{"compound": "Ta", "space_group": "Im-3m", "system": "Pd_Ta, on 1 of 32 sublattice sites", "method": "DFT (PBEsol)", "remark": "doubtful", "mean density of states in a window of roughly ±0.4 eV centred on EF [states/eV per atom]": 1.194}
{"compound": "Co7Hf4Ge6", "space_group": "Im-3m", "system": "Cd_Ge, Cd doping level: 16.7%", "method": "DFT (PBEsol)", "mean density of states in a window of roughly ±0.4 eV centred on EF [states/eV per atom]": 0.563}
{"compound": "Ti3Se5", "space_group": "P-1", "system": "neutral v_Ti (site 4 of 4), 32-atom supercell", "method": "DFT-LDA", "mean density of states in a window of roughly ±0.4 eV centred on EF [states/eV per atom]": 0.553}
{"compound": "Mo4WNb3", "space_group": "P4/mmm", "system": "vanadium on the W site, on 1 of 4 sublattice sites", "method": "HSE06 hybrid DFT", "mean density of states in a window of roughly ±0.4 eV centred on EF [states/eV per atom]": 0.494}
{"compound": "ZrCu2Zn", "space_group": "Fm-3m", "system": "neutral Cu vacancy, 32-atom cell", "method": "DFT (PBEsol)", "mean density of states in a window of roughly ±0.4 eV centred on EF [states/eV per atom]": 0.437}
{"compound": "Al3CoRh2", "space_group": "P4/mmm", "system": "neutral v_Al (14-fold site), 24-atom supercell", "method": "HSE06 hybrid DFT", "mean density of states in a window of roughly ±0.4 eV centred on EF [states/eV per atom]": 0.208, "spin polarization P close to the Fermi level [%]": -9.86, "M_tot per cell [μ_B]": 2.512, "maximum atom-resolved spin moment [μ_B]": 1.218}
{"compound": "GaScCa", "space_group": "P4/nmm", "system": "neutral N_i, 24-atom supercell", "method": "DFT (PBEsol)", "mean density of states in a window of roughly ±0.4 eV centred on EF [states/eV per atom]": 0.687}
{"compound": "Sn3TaSe8", "space_group": "P-3m1", "system": "neutral Se_Sn (site 2 of 2), 36-atom supercell", "method": "HLE17", "mean density of states in a window of roughly ±0.4 eV centred on EF [states/eV per atom]": 0.238}
{"compound": "NiFe3Zr2", "space_group": "R-3m", "method": "mBEEF", "remark": "not the ground state", "mean density of states in a window of roughly ±0.4 eV centred on EF [states/eV per atom]": 0.929, "spin polarization P close to the Fermi level [%]": -41.99, "maximum atom-resolved spin moment [μ_B]": 2.042}
{"compound": "ZrIr2Pt", "space_group": "P4/mmm", "system": "neutral Pt vacancy, 32-atom cell", "method": "HSEsol", "mean density of states in a window of roughly ±0.4 eV centred on EF [states/eV per atom]": 0.429}
{"compound": "Ba2Ag4Ga3Al", "space_group": "C222", "system": "In substituting for Ag (site 1 of 3), 1 in 12", "method": "HISS", "remark": "doubtful: the cells may differ in a second way, such as a distortion that only some of them made, so their differences needn't come from the stated change", "mean density of states in a window of roughly ±0.4 eV centred on EF [states/eV per atom]": 0.429}
{"compound": "Hf3Zr3TiN7", "space_group": "I4mm", "system": "P substituting for N (site 5 of 7), 7.14% P", "method": "DFT-LDA", "mean density of states in a window of roughly ±0.4 eV centred on EF [states/eV per atom]": 0.360}
{"compound": "ZnIr3Y2", "space_group": "R-3m", "system": "neutral Ir_Zn, 24-atom supercell", "method": "HSE06 hybrid DFT", "mean density of states in a window of roughly ±0.4 eV centred on EF [states/eV per atom]": 0.520}
{"compound": "antiperovskite Mn4N", "experiment": "ordered moment = 3.85 μB (ε, for Mn, 77 K, Mn I site, neutron diffraction)", "method": "DFT (PBEsol)", "remark": "doubtful", "mean density of states in a window of roughly ±0.4 eV centred on EF [states/eV per atom]": 0.943, "spin polarization P close to the Fermi level [%]": 44.19, "maximum atom-resolved spin moment [μ_B]": 2.535}
{"compound": "InCuLa", "space_group": "P31m", "system": "Pb_In, on 1 of 9 sublattice sites", "method": "DFT (PBEsol)", "mean density of states in a window of roughly ±0.4 eV centred on EF [states/eV per atom]": 0.643}
{"compound": "B27-TiB", "system": "Pb_Ti, Pb doping level: 12.5%", "method": "HISS", "mean density of states in a window of roughly ±0.4 eV centred on EF [states/eV per atom]": 0.304}
{"compound": "Sc3HfSn2C2", "space_group": "P3m1", "system": "neutral Sc-on-Hf antisite, 32-atom cell", "method": "DFT (PBEsol)", "mean density of states in a window of roughly ±0.4 eV centred on EF [states/eV per atom]": 0.343}
{"compound": "HfPdSi", "space_group": "P21/m", "method": "rev-vdW-DF2", "mean density of states in a window of roughly ±0.4 eV centred on EF [states/eV per atom]": 0.307}
{"compound": "RhMn3Nb2", "space_group": "P6_3/mmc", "system": "Ru_Rh, on 1 of 6 sublattice sites", "method": "DFT-LDA", "mean density of states in a window of roughly ±0.4 eV centred on EF [states/eV per atom]": 1.137}
{"compound": "ordered CaGa0.5Al0.5", "space_group": "Cmcm", "system": "Si_Al, on 1 of 8 sublattice sites", "method": "rev-vdW-DF2", "mean density of states in a window of roughly ±0.4 eV centred on EF [states/eV per atom]": 0.617}
{"compound": "Hf4NbC4", "space_group": "I4/m", "system": "Mo substituting for Nb, 1 in 4", "method": "optPBE-vdW", "mean density of states in a window of roughly ±0.4 eV centred on EF [states/eV per atom]": 0.408}
{"compound": "Laves phase Bi2Rb", "method": "r2SCAN meta-GGA", "remark": "doubtful: the k-mesh, or the interpolation on it, may be too coarse", "mean density of states in a window of roughly ±0.4 eV centred on EF [states/eV per atom]": 0.283}
{"compound": "Ba7Al13", "space_group": "P-3m1", "method": "r2SCAN meta-GGA", "mean density of states in a window of roughly ±0.4 eV centred on EF [states/eV per atom]": 0.433}
{"compound": "Fe3Ge", "space_group": "Pm-3m", "system": "Zr substituting for Fe, 16.7% Zr", "method": "DFT-LDA", "mean density of states in a window of roughly ±0.4 eV centred on EF [states/eV per atom]": 0.864, "spin polarization P close to the Fermi level [%]": 3.07, "M_tot per cell [μ_B]": 3.905, "maximum atom-resolved spin moment [μ_B]": 2.422}
{"compound": "AlTaZrC", "space_group": "P6_3mc", "method": "DFT-LDA", "mean density of states in a window of roughly ±0.4 eV centred on EF [states/eV per atom]": 0.331}
{"compound": "Mn2TaS6", "space_group": "C2/m", "system": "neutral v_S (next to 3 Mn), 27-atom supercell", "method": "HSE06 hybrid DFT", "mean density of states in a window of roughly ±0.4 eV centred on EF [states/eV per atom]": 0.168, "spin polarization P close to the Fermi level [%]": 35.16, "M_tot per cell [μ_B]": 21.52, "maximum atom-resolved spin moment [μ_B]": 3.797}
{"compound": "Cu6Zn6In", "space_group": "C2/m", "system": "neutral Cu vacancy (site 2 of 2), 26-atom cell", "method": "r2SCAN+SOC", "mean density of states in a window of roughly ±0.4 eV centred on EF [states/eV per atom]": 0.247}
{"compound": "GaNi2Co5", "space_group": "Amm2", "method": "DFT (PBEsol)", "mean density of states in a window of roughly ±0.4 eV centred on EF [states/eV per atom]": 1.046, "spin polarization P close to the Fermi level [%]": -53.52, "maximum atom-resolved spin moment [μ_B]": 1.692}
{"compound": "Al3CoTa2", "space_group": "P6_3/mmc", "system": "neutral v_Al, 36-atom supercell", "method": "DFT (PBEsol)", "mean density of states in a window of roughly ±0.4 eV centred on EF [states/eV per atom]": 0.769}
{"compound": "AgTi2", "space_group": "I4/mmm", "system": "Na_Ag, Na doping level: 20%", "method": "HSE06 hybrid DFT", "mean density of states in a window of roughly ±0.4 eV centred on EF [states/eV per atom]": 0.509}
{"compound": "Al5Ga4Zn", "space_group": "P-1", "system": "Si_Ga (site 2 of 2), on 1 of 20 sublattice sites", "method": "HSE06 hybrid DFT", "mean density of states in a window of roughly ±0.4 eV centred on EF [states/eV per atom]": 0.321}
{"compound": "GaNi3Ca2Si4", "space_group": "C222", "system": "Ag_Ni (4-fold site), on 1 of 9 sublattice sites", "method": "mBEEF", "mean density of states in a window of roughly ±0.4 eV centred on EF [states/eV per atom]": 0.347}